{"formula": "Y2AgTe", "sg": "R-3m", "case": "temperature: 300", "xc": "Boltzmann equation in r2SCAN", "remark": "without scattering by electrons; metallic, and in good metals electrons carry most of the heat; the lattice part leaves out scattering by electrons, so may be too high", "mean lattice thermal conductivity in r2SCAN at 300 K [W/(m K)]": 3.6, "lattice thermal conductivity in its worst direction at 300 K by the Boltzmann equation in r2SCAN [W/(m K)]": 3.30, "ratio of the best direction's lattice thermal conductivity to the worst's at 300 K by the Boltzmann equation in r2SCAN": 1.26}
{"formula": "LuInO₃", "sg": "Ibca", "case": "temperature: 300", "xc": "Boltzmann equation in r2SCAN", "mean lattice thermal conductivity in r2SCAN at 300 K [W/(m K)]": 10.4, "lattice thermal conductivity in its worst direction at 300 K by the Boltzmann equation in r2SCAN [W/(m K)]": 9.72, "ratio of the best direction's lattice thermal conductivity to the worst's at 300 K by the Boltzmann equation in r2SCAN": 1.13, "mean width of the phonons, as a share of their frequency, at 300 K by the Boltzmann equation in r2SCAN [%]": 1.74, "share of the lattice thermal conductivity that is tunnelling between modes at 300 K by the Boltzmann equation in r2SCAN [%]": 6.25}
{"formula": "chalcopyrite-type ZnSiP₂", "case": "temperature: 300", "xc": "Boltzmann equation in r2SCAN", "mean lattice thermal conductivity in r2SCAN at 300 K [W/(m K)]": 27.73, "lattice thermal conductivity in its worst direction at 300 K by the Boltzmann equation in r2SCAN [W/(m K)]": 27.64, "ratio of the best direction's lattice thermal conductivity to the worst's at 300 K by the Boltzmann equation in r2SCAN": 1.01, "mean width of the phonons, as a share of their frequency, in r2SCAN at 300 K [%]": 0.6, "share of the lattice thermal conductivity that is tunnelling between modes at 300 K by the Boltzmann equation in r2SCAN [%]": 0.58}
{"formula": "HfO₂", "sg": "Pbcn", "case": "temperature: 300", "xc": "Boltzmann equation in r2SCAN", "mean lattice thermal conductivity in r2SCAN at 300 K [W/(m K)]": 13.27, "lattice thermal conductivity in its worst direction at 300 K by the Boltzmann equation in r2SCAN [W/(m K)]": 9.66, "ratio of the best direction's lattice thermal conductivity to the worst's at 300 K by the Boltzmann equation in r2SCAN": 1.57, "mean width of the phonons, as a share of their frequency, at 300 K by the Boltzmann equation in r2SCAN [%]": 1.34, "share of the lattice thermal conductivity that is tunnelling between modes at 300 K by the Boltzmann equation in r2SCAN [%]": 2.43, "experimental value": "HfO2 (monoclinic, P21/c): thermal conductivity 1.14 W/(m K)"}
{"formula": "SrZn2O3", "sg": "Cmc21", "case": "temperature: 300", "xc": "Boltzmann equation in r2SCAN", "mean lattice thermal conductivity in r2SCAN at 300 K [W/(m K)]": 4.37, "lattice thermal conductivity in its worst direction at 300 K by the Boltzmann equation in r2SCAN [W/(m K)]": 3.42, "ratio of the best direction's lattice thermal conductivity to the worst's at 300 K by the Boltzmann equation in r2SCAN": 1.51, "mean width of the phonons, as a share of their frequency, at 300 K by the Boltzmann equation in r2SCAN [%]": 2.36, "share of the lattice thermal conductivity that is tunnelling between modes at 300 K by the Boltzmann equation in r2SCAN [%]": 5.83}
{"formula": "BiAlTeO₆", "sg": "P3̄1c", "case": "temperature: 300", "xc": "Boltzmann equation in r2SCAN", "mean lattice thermal conductivity in r2SCAN at 300 K [W/(m K)]": 6.54, "lattice thermal conductivity in its worst direction at 300 K by the Boltzmann equation in r2SCAN [W/(m K)]": 5.13, "ratio of the best direction's lattice thermal conductivity to the worst's at 300 K by the Boltzmann equation in r2SCAN": 1.41, "mean width of the phonons, as a share of their frequency, at 300 K by the Boltzmann equation in r2SCAN [%]": 1.17, "share of the lattice thermal conductivity that is tunnelling between modes at 300 K by the Boltzmann equation in r2SCAN [%]": 5.77}
{"formula": "Cs₂Mg₃SnP₄", "sg": "Ibam", "case": "temperature: 300", "xc": "Boltzmann equation in r2SCAN", "mean lattice thermal conductivity in r2SCAN at 300 K [W/(m K)]": 2.03, "lattice thermal conductivity in its worst direction at 300 K by the Boltzmann equation in r2SCAN [W/(m K)]": 0.84, "ratio of the best direction's lattice thermal conductivity to the worst's at 300 K by the Boltzmann equation in r2SCAN": 3.20, "mean width of the phonons, as a share of their frequency, at 300 K by the Boltzmann equation in r2SCAN [%]": 1.48, "share of the lattice thermal conductivity that is tunnelling between modes at 300 K by the Boltzmann equation in r2SCAN [%]": 7.74}
{"formula": "ZnBeGe₂N₄", "sg": "Pc", "case": "temperature: 300", "xc": "Boltzmann equation in r2SCAN", "mean lattice thermal conductivity in r2SCAN at 300 K [W/(m K)]": 43.1, "lattice thermal conductivity in its worst direction at 300 K by the Boltzmann equation in r2SCAN [W/(m K)]": 40.45, "ratio of the best direction's lattice thermal conductivity to the worst's at 300 K by the Boltzmann equation in r2SCAN": 1.12, "mean width of the phonons, as a share of their frequency, at 300 K by the Boltzmann equation in r2SCAN [%]": 0.38, "share of the lattice thermal conductivity that is tunnelling between modes at 300 K by the Boltzmann equation in r2SCAN [%]": 0.35}
{"formula": "Cu₂CdSnTe₂Se₂", "sg": "C2", "case": "temperature: 300", "xc": "Boltzmann equation in r2SCAN", "remark": "without scattering by electrons", "mean lattice thermal conductivity in r2SCAN at 300 K [W/(m K)]": 4.06, "lattice thermal conductivity in its worst direction at 300 K by the Boltzmann equation in r2SCAN [W/(m K)]": 3.79, "ratio of the best direction's lattice thermal conductivity to the worst's at 300 K by the Boltzmann equation in r2SCAN": 1.11}
{"formula": "AgCd₂AlSe₄", "sg": "Pmn2₁", "case": "temperature: 300", "xc": "Boltzmann equation in r2SCAN", "mean lattice thermal conductivity in r2SCAN at 300 K [W/(m K)]": 1.52, "lattice thermal conductivity in its worst direction at 300 K by the Boltzmann equation in r2SCAN [W/(m K)]": 1.28, "ratio of the best direction's lattice thermal conductivity to the worst's at 300 K by the Boltzmann equation in r2SCAN": 1.35, "mean width of the phonons, as a share of their frequency, at 300 K by the Boltzmann equation in r2SCAN [%]": 3.34, "share of the lattice thermal conductivity that is tunnelling between modes at 300 K by the Boltzmann equation in r2SCAN [%]": 7.09}
{"formula": "Cu₂ZnIn₂S₅", "sg": "C222₁", "case": "temperature: 300", "xc": "Boltzmann equation in r2SCAN", "mean lattice thermal conductivity in r2SCAN at 300 K [W/(m K)]": 7.4, "lattice thermal conductivity in its worst direction at 300 K by the Boltzmann equation in r2SCAN [W/(m K)]": 6.90, "ratio of the best direction's lattice thermal conductivity to the worst's at 300 K by the Boltzmann equation in r2SCAN": 1.12, "mean width of the phonons, as a share of their frequency, at 300 K by the Boltzmann equation in r2SCAN [%]": 1.94, "share of the lattice thermal conductivity that is tunnelling between modes at 300 K by the Boltzmann equation in r2SCAN [%]": 2.94}
{"formula": "Li₂Sr₂Ge₅O₁₃", "sg": "P1̄", "case": "temperature: 300", "xc": "Boltzmann equation in r2SCAN", "mean lattice thermal conductivity in r2SCAN at 300 K [W/(m K)]": 1.34, "lattice thermal conductivity in its worst direction at 300 K by the Boltzmann equation in r2SCAN [W/(m K)]": 1.06, "ratio of the best direction's lattice thermal conductivity to the worst's at 300 K by the Boltzmann equation in r2SCAN": 1.49, "mean width of the phonons, as a share of their frequency, at 300 K by the Boltzmann equation in r2SCAN [%]": 5.30, "share of the lattice thermal conductivity that is tunnelling between modes at 300 K by the Boltzmann equation in r2SCAN [%]": 45.00}